DFT results

1. gas-phase ion-pair formation e⁻ + Ru(EtCp)(CO)2 → Ru(CO)2⁺ + EtCp⁻ + e⁻: r²SCAN-D4//ωB97X-D3(BJ) (remark: not checked against measurements) thermochemical threshold at 0 K 10.05 eV
2. CFCl₂⁺ + I + 2e⁻ channel in electron ionization of gaseous CFCl₂I: B2GP-PLYP-D3(BJ)//ωB97X-D3(BJ) (remark: this method's mean absolute error is over its lab check's limit) thermochemical threshold at 0 K 9.99 eV
3. gas-phase DEA channel CHF₂CHF₂ + e⁻ → CHF₂CHF⁻ (as loosely bound fragments) + F, parent molecule: 1,1,2,2-tetrafluoroethane: B2GP-PLYP-D3(BJ)//ωB97X-D3(BJ) (remark: not checked against measurements) thermochemical threshold at 0 K 3.11 eV
4. appearance of Cl⁺ from gaseous RuCl(CO) under electron impact (co-products: Ru(CO) + 2 e⁻): ωB97M-V//ωB97X-D3(BJ) (remark: not checked against measurements; a ground state's spin is unsure) thermochemical threshold at 0 K 16.56 eV
5. dissociative electron attachment to gas-phase Cu(CO)₃ producing Cu(CO)₂⁻ and CO: ωB97M-V//ωB97X-D3(BJ) (remark: not checked against measurements) thermochemical threshold at 0 K 0.17 eV
6. electron-impact ion-pair formation from gas-phase ZrF₄(AsH₃) giving ZrF₃(AsH₃)⁺ and F⁻: B2GP-PLYP-D3(BJ)//ωB97X-D3(BJ) (remark: not checked against measurements) thermochemical threshold at 0 K 9.57 eV
7. gas-phase ion-pair formation e⁻ + IrMe(CO)3 → IrMe(CO)2⁻ + CO⁺ + e⁻: PBE0-D3(BJ)//ωB97X-D3(BJ) (remark: not checked against measurements) thermochemical threshold at 0 K 14.28 eV
8. gas-phase dissociative electron attachment e⁻ + AlBr3(NHMe2) → AlBr2(NHMe2)⁻ + Br: PBE0-D3(BJ)//ωB97X-D3(BJ) (remark: not checked against measurements) thermochemical threshold at 0 K 3.06 eV